DFT results

formula, space group, case, theory, remark, result
Si vacancy near the interface of SiO2 on the polar faces of 4H-SiC (model 4), -, "C-coordinated site (CN = 4) in 4H-SiC, d = 3.8 Å from interface 2, (000-1) C face in contact with SiO2", r2SCAN meta-GGA, one site in one model; the defect moves or rebonds away from this site; the same calculation in HSE06 missed its lab check, effective U for charge state +1 0.79 eV; effective U for charge state 0 -0.46 eV; effective U for charge state -1 0.77 eV
gaseous Ta(NtBu)(OH)2, -, name: (tert-butylimido)dihydroxotantalum, ωB97M-V//ωB97X-D3(BJ), -, contribution of tantalum 5d atomic orbitals to the molecular orbital that loses an electron on vertical ionization 63 %; contribution of tantalum 6s atomic orbitals to the molecular orbital that loses an electron on vertical ionization 34 %; root-mean-square radius of the orbital emptied on vertical ionisation 1.5 angstrom
"single Ir adatom at an Ta-substituted A-type step of Ir(111), with every second edge atom replaced by Ta", -, -, transition-state theory on PBEsol with r²SCAN+rVV10's prefactor, the same calculation in r2SCAN+rVV10 missed its lab check on barriers; the added element's arrangement is assumed, per-path rate constant for interlayer hopping down the step at 25 °C 33 s⁻¹; per-path rate constant for interlayer hopping down the step at 100 °C 5100 s⁻¹; per-path rate constant for interlayer hopping down the step at 250 °C 1.5e+06 s⁻¹; per-path rate constant for interlayer hopping down the step at 400 °C 3.7e+07 s⁻¹
a-InGaZnO (In:Ga:Zn = 4:2:3), -, "In atom (neighbours O at 2.12, 2.13, 2.15 and 2.22 Å; H at 1.87 Å; nearest metal In at 3.10 Å; 1.87 Å from the defect) at an O vacancy holding one H (charge +1; as H on metal; the missing O was bonded to 2 In and 1 Zn; nearest metals In at 2.0 Å, Zn at 2.1 Å, In at 2.1 Å, Ga at 3.5 Å and In at 3.5 Å)", r2SCAN meta-GGA, "such values missed their lab check, which had only other elements; a learned potential made the glass", nuclear quadrupole interaction constant C_Q(¹¹⁵In) 159 MHz; EFG asymmetry parameter η 0.66
ZnSe, F-43m, "As on Se's site at the coherent twin boundary on (111), a rotation twin, charge -1", r2SCAN meta-GGA, -, Bader charge on As at the site closest to the fault plane -0.81 e; shortest interatomic distance from As at the site adjacent to the fault plane (closest site) 2.357 angstrom; Bader charge of As far from the fault -0.81 e; shortest interatomic distance to As at a site far from the fault 2.356 angstrom
a 5-atom Ru cluster on Pt(111), -, unreacted with the surface, DFT (PBEsol), the same calculation in r2SCAN+rVV10 missed its lab check, energy of the heaped or upright form less the flat-lying form 0.24 eV
Cu2O(100) with 5.6 bridging OH per nm² (a model of copper's native oxide), -, "HfCl4 adsorbed on a full inhibitor layer of butylphosphonic acid (bound by BuPO3H2 + OH* → PC4H10O3* + H2O; 5.6 per nm²), less one molecule per cell,, 1.43 nm² cell", rev-vdW-DF2//r²SCAN+rVV10, "not checked against measurements; the adsorbed precursor has a lower state, perhaps behind a barrier; the reference layer relaxed to a lower form", "adsorption energy for molecular (undissociated) adsorption, negative if favorable -0.44 eV"
SiI3CH3 adsorbed on Si-terminated TiSi(210) (axes b < c < a), -, -, rev-vdW-DF2, "an adsorbate has partly split; some starts fell apart, so it may be short-lived", "zero-point energy change on adsorption (ΔZPE) -0.01 eV; Bader charge on the adsorbate (net) -0.81 e; work-function difference between the surface with and without the adsorbate, one adsorbate per 0.97 nm² -0.31 eV; ω_max of the adsorbate (harmonic) 3043 cm⁻¹"
gaseous i-C3F7OCH3, -, name: heptafluoroisopropyl methyl ether, binary-encounter-Bethe (BEB) theory on Hartree-Fock orbitals with an ωB97M-V threshold, not checked against measurements, position of the maximum in the electron ionisation cross-section 118 eV
one adsorbed Co atom on the bare (110) surface of GaAs, -, -, transition-state theory on rev-vdW-DF2 with r²SCAN+rVV10's prefactor, "the same calculation in r2SCAN+rVV10 missed its lab check on barriers; it lies within the top layers, so is no ordinary adatom; assumes that the spin changes freely along the path", k_hop per path along the easiest direction (T = 25 °C) 180 s⁻¹; k_hop per path along the easiest direction (T = 100 °C) 21000 s⁻¹; k_hop per path along the easiest direction (T = 250 °C) 4.7e+06 s⁻¹; k_hop per path along the easiest direction (T = 400 °C) 9.5e+07 s⁻¹
a-InGaZnO (In:Ga:Zn = 1:3:2), -, "Zn atom (neighbours O at 1.96, 2.00 and 2.00 Å; H at 1.69 and 2.07 Å; nearest metal Ga at 2.94 Å; 1.69 Å from the defect) at an O vacancy holding two H (charge 0; as two H on metals; the missing O was bonded to 1 In, 1 Ga and 2 Zn; nearest metals Zn at 1.7 Å, Ga at 1.9 Å, Zn at 2.3 Å, In at 2.4 Å and Zn at 3.5 Å)", LAK on r²SCAN geometries, such values missed their lab check; a learned potential made the glass, ⁶⁷Zn quadrupole coupling C_Q (eQV_zz/h) -9.7 MHz; EFG asymmetry parameter η 0.64
(0001)-oriented α-Al2O3 with a hydroxylated surface (15.3 bridging OH sites/nm²), -, "band of the twist of SiH2 bonded to Cl and O (mixed with the bend of OH bonded to two Al; one mode per cell) at the reacting site after the step O-H* + SiH2Cl2 → O-SiH2Cl* + HCl, cell area 1.4 nm²", rev-vdW-DF2, such values missed their lab check in r2SCAN+rVV10; the product may have lower forms, harmonic normal-mode frequency 805 cm⁻¹
"hydroxylated wurtzite ZnO(0001), with 5.6 bridging OH per nm²", -, "surface Zn atom (bonded to 3 O, and to O of the adsorbate; 1.4 Å below the adsorbate-free surface's top heavy atom; one of 2 alike) beside reacted acetylacetone (enol) (split into C5H7O2 (on Zn) and H (on O)), coverage 0.92 per nm²", r²SCAN+rVV10, the slab has an unscreened polarization field; other products may be lower, smallest bonded Zn–O distance 1.93 angstrom; longest Zn–O bond length 1.95 angstrom; Zn–O bond length to the adsorbate 2.01 angstrom
cubic Si, "Fd-3m, no. 227", "C dopant on the Si lattice site at the Shockley partial with 90° between its line and Burgers vector, Burgers vector 1/6⟨112⟩, line along ⟨110⟩, glide plane (111), core structure: glide set, with the double-period reconstruction, one defect per 15.4 Å of line", r2SCAN meta-GGA, -, "dNN(C), bulk, q = 0 2.01 angstrom; q_Löwdin(C), bulk, defect charge 0 -0.77 e; relaxation volume in the bulk, charge state 0 -25.1 Å^3"
otherwise H-covered diamond(001)-2×1, -, "reaction Cl* + H* → HCl(g) (recombinative desorption) at the two atoms of one dimer (C-Cl and C-H), 1.01 nm² surface cell", r²SCAN+rVV10, the saddle covers only part of the step, ZPE contribution to the activation energy -0.10 eV
surface reaction MoOCl4_ads → MoCl4_ads + O_ads on Mo(110) with 8.0 × 10¹⁴ cm⁻² of preadsorbed Cl, -, surface cell area 1.12 nm², optB88-vdW//rev-vdW-DF2, "the same calculation in rev-vdW-DF2 missed its lab check on clean surfaces' barriers; the layer rearranges into a higher form than its reference, and a lower one may exist; an adsorbed state may be short-lived", forward activation barrier from the adsorbed reactant 0.43 eV
amorphous In-Zn-O with In:Zn = 1:2, -, "Zn atom (neighbours O at 1.98, 1.99, 2.03, 2.07 and 2.20 Å; nearest metal Zn at 2.78 Å; 4.38 Å from the defect) at interstitial H (charge 0; as H on metal; nearest metals Zn at 1.7 Å, Zn at 1.8 Å, Zn at 2.5 Å, Zn at 3.1 Å and In at 3.3 Å)", LAK on r²SCAN geometries, a learned potential made the glass; the structure isn't a minimum in HSE06; this form is never the stable one in HSE06, s-orbital spin population in the atom's PAW sphere -0.003 electrons; p-orbital spin population in the atom's PAW sphere 0.002 electrons; d spin density integrated over the atom's PAW sphere 0.022 electrons
aqueous cleavage of the Si-O bond of Si(CH3)(OH)2-OSiH3 (a cluster model of a low-k organosilicate) by HO2⁻ (keeping its O-O bond), -, "explicit solvation by 3 further H2O, 1 mol dm⁻³ etchant, by an associative mechanism", ωB97M-V/C-PCM//B3LYP-D4, this method missed its lab check; the change with temperature is unreliable, log10 of the per-bond transition state theory rate in s⁻¹ at 80 °C in 1 M etchant 3.7
gas-phase reaction SiH3(iPr) → SiH2 + C3H8, -, -, ωB97M(2)//PBE0-D3(BJ), the same calculation in ωB97M-V missed its lab check, one-step enthalpic barrier at 298 K 287.1 kJ/mol
gaseous SiMe3(O2CH), -, -, PBE0-D3(BJ), -, "Si-C bond length (central atom to ligand) 1.858 angstrom; shortest Si-O bond length (center to ligand) 1.715 angstrom; d_max(Si-O), center to ligand 2.983 angstrom; q_IAO of the central Si 1.37 e; Bader partial charge on the Si centre 2.94 e"
amorphous HfO2 with 6.7 OH per nm², -, "reaction Ti(NMe2)4 → Ti(NMe2)3* + NMe2* (Ti(NMe2)4 = tetrakis(dimethylamido)titanium), 1.19 nm² cell", ωB97M-V//r²SCAN+rVV10, not checked against measurements; one patch of a glass that a learned potential made, "reaction energy to the adsorbed products, relative to the separated reactants -0.80 eV"
"methylated amorphous SiO2 (a model of SiOCH), with 2.8 Si-CH3 and 1.4 OH per nm²", -, "bis(ethylcyclopentadienyl)ruthenium adsorbed, 1.45 nm² cell", transition-state theory on optB88-vdW//r²SCAN+rVV10, not checked against measurements; one patch of a glass that a learned potential made; the slab may have a lower form, activation energy for molecular desorption from the Arrhenius equation at 250 °C 0.98 eV; log10 of the rate coefficient for molecular desorption in s⁻¹ at 150 °C 5.5; log10 of the rate coefficient for molecular desorption in s⁻¹ at 250 °C 7.8; log10 of the rate coefficient for molecular desorption in s⁻¹ at 350 °C 9.3; log10 of the rate coefficient for molecular desorption in s⁻¹ at 450 °C 10.3
β-Si3N4, "P6_3/m, no. 176", "Mg_Si–P_Si pair, charge -1, atom: N with 1 P at 1.57 Å, 1 Si at 1.70 Å and 1 Mg at 1.98 Å, 1.6 Å from the defect", PBEsol ΔSCF on r²SCAN geometries, such values missed their lab check, N 1s BE shift referenced to the same crystallographic site in the pristine host -0.90 eV; N 1s XPS chemical shift vs. the mean of all nitrogen sites in the defect-free crystal -0.81 eV
a-InGaZnO4 model prepared by cooling at 270 K/ps, -, "Zn atom (neighbours O at 1.90, 2.03 and 2.09 Å; H at 1.60 Å; nearest metal Zn at 2.60 Å; 1.6 Å from the defect) at an O vacancy holding one H (charge -1; as H on metal; the missing O was bonded to 1 In, 1 Ga and 2 Zn; nearest metals Zn at 1.8 Å, In at 2.0 Å, Ga at 2.2 Å, Zn at 2.3 Å and In at 3.4 Å)", LAK on r²SCAN geometries, "such values missed their lab check; a learned potential made the glass; it may ionize in a larger cell; metals trap two of the electrons, and in HSE06 such forms are almost never as stable as charge +1; includes a lasting rearrangement of the glass; the sign means little, as η is near 1", ⁶⁷Zn quadrupole coupling C_Q (eQV_zz/h) -34.6 MHz; EFG asymmetry parameter η 0.94
gas-phase dissociation Ni(MeCp)F → Ni(MeCp) + F, -, -, ωB97M-V//ωB97X-D3(BJ), not checked against measurements, bond dissociation energy (BDE) at 0 K 5.18 eV
cubic AlP, "F-43m, no. 216", "glide on (111) with slip vector 1/2[1-10], glide set", HSE06 on r²SCAN geometries, not checked against measurements, "unstable stacking energy, atoms relaxed laterally as well as along the fault normal 1481 mJ/m²"
"aqueous Nb-O scission with H2O2 as the etching species (no O-O cleavage, NbO(OH)2-ONbO(OH)2 cluster for Nb2O5)", -, "explicit solvation by 3 further H2O, 1 mol dm⁻³ etchant, mechanism in which the metal first coordinates the new ligand", PBE0-D3(BJ)/SMD//B3LYP-D4, "this method missed its lab check; no saddle was found, so a constrained structure stands in for it; includes the metal's uptake of water; the metal may hold too few waters; forms with a further bridge, which can be much lower, were left out", G(TS4) − G(separated reactants) for Nb-O cleavage at 25 °C 1.4 kJ/mol
"tetragonal Hf0.5Zr0.5O2:Sc,W (P42/nmc, 6.25% Sc and 3.12% W relative to all cations)", -, "cell and ions relaxed to zero stress, single Zr15Hf14Sc2WO64 SQS cell", DFT (PBEsol), the same calculation in r2SCAN+rVV10 missed its lab check, "⟨ε^S⟩, static relative permittivity 56.2; lowest principal low-frequency permittivity at constant strain, electronic plus ionic 20.2; intermediate principal static dielectric constant at constant strain 69.1; highest principal component of the static clamped-strain permittivity 79.4"
wurtzite-type Al0.67Sc0.33N with zinc substituted on 4.17% and silicon on 4.17% of the cation sites, -, "single-domain, fully relaxed Al28Sc16Si2Zn2N48 supercell, one special quasi-random structure", DFT-LDA, not checked against measurements, elastic stiffness coefficient c11 (Voigt notation) 304 GPa; elastic stiffness coefficient c12 (Voigt notation) 156 GPa; elastic stiffness coefficient c13 (Voigt notation) 141 GPa; elastic stiffness coefficient c33 (Voigt notation) 188 GPa; elastic stiffness coefficient c44 (Voigt notation) 96 GPa
"polar o-phase HfO2 with Ce replacing 6.25% of the cations plane by plane, in adjacent cation planes normal to its b axis", -, unstrained Hf30Ce2O64 supercell, DFT-LDA, not checked against measurements, "Hill-averaged bulk modulus 234 GPa; Hill shear modulus, GH 115 GPa"
"cubic rocksalt (B1) AlN with zinc and titanium substituting 4.17% and 4.17% of the cations, respectively", -, "cell and ions relaxed to zero stress, single Al44Zn2Ti2N48 SQS cell", HSE06 on r²SCAN+rVV10 geometries, not checked against measurements, "valence band edge relative to the wurtzite VBM, with levels aligned at the anions 0.62 eV; lowest unoccupied level relative to that of the wurtzite phase, aligned at the anions -0.69 eV"
adsorbed NO on Cu(111), -, -, optB88-vdW//rev-vdW-DF2, the same calculation in rev-vdW-DF2 missed its lab check on binding energies, harmonic Gibbs free energy of adsorption at 10 Pa and 200 °C -0.02 eV; harmonic Gibbs free energy of adsorption at 10 Pa and 300 °C 0.22 eV; harmonic Gibbs free energy of adsorption at 10 Pa and 400 °C 0.46 eV